DFT-r2SCAN predicts that a Zn-for-Si substitution in 4H-silicon carbide (4H host, defect with net charge -2 on the hexagonal silicon lattice site) has a distance from Zn to C (the 4 nearest C) of 2.03 Å and a stretching force constant between Zn and C (the 4 nearest C) of 6.5 eV/Å².